When uranyl selenite (space group P21/m, #11) is calculated with r²SCAN+rVV10, the E_f is -2.23 eV per atom. Experimentally, it has a formation enthalpy of -1522 kJ/mol (298.15 K).
When Mo3O2S7 (space group Amm2) is calculated with r²SCAN+D4, the E_f is -0.98 eV per atom.
We ran r2SCAN meta-GGA on BaAg2Cl4 (space group I422) and found that its E_f is -1.58 eV per atom.
We ran r²SCAN+rVV10 on antifluorite K2PtCl6 (space group Fm-3m) and found that its E_f is -1.52 eV per atom. Experimentally, it has a formation enthalpy of -299.5 kcal/mol, or -1.443 eV/atom (298 K).
When MgAs2O6 (space group P42/mnm, #136) is calculated with r2SCAN meta-GGA, the E_f is -1.66 eV per atom.
We ran r²SCAN+rVV10 on Sr(OH)2 (space group Pnma) and found that its E_f is -2.01 eV per atom. Measurements on it find a formation enthalpy of -228.7 kcal/mol (298 K).
We ran r2SCAN meta-GGA on SrNpN2 (space group R-3m) and found that its E_f is -1.39 eV per atom.
When HfSiAs (space group P4/nmm) is calculated with GGA-PBEsol, the E_f is -0.78 eV per atom.
When C15 LaRu2 (space group Fd-3m) is calculated with GGA-PBE, the E_f is -0.09 eV per atom.
We ran r2SCAN meta-GGA on platinum silicide (PtSi51) (space group P1, #1) and found that its E_f is 0.01 eV per atom.
When strontium gold tantalum oxide (Sr2Au3TaO6) (space group P6322, #182) is calculated with r2SCAN meta-GGA, the E_f is -2.05 eV per atom.
We ran r2SCAN meta-GGA on the Zr-Co-Pb-Bi compound Zr2Co2PbBi (space group P-4m2, #115) and found that its E_f is -0.28 eV per atom.
When uranium tungsten oxide (UWO6) (space group Amm2, #38) is calculated with r²SCAN+D4, the E_f is -2.75 eV per atom.
When lanthanum bismuth uranium oxide (LaBiUO6) (space group P3m1, #156) is calculated with r2SCAN meta-GGA, the E_f is -2.95 eV per atom.
When K2CoIrS4 (space group P2/m) is calculated with r²SCAN+rVV10, the E_f is -0.85 eV per atom.
We ran r2SCAN meta-GGA on sodium magnesium iridium hydride (NaMgIrH6) (space group F-43m, #216) and found that its E_f is -0.45 eV per atom.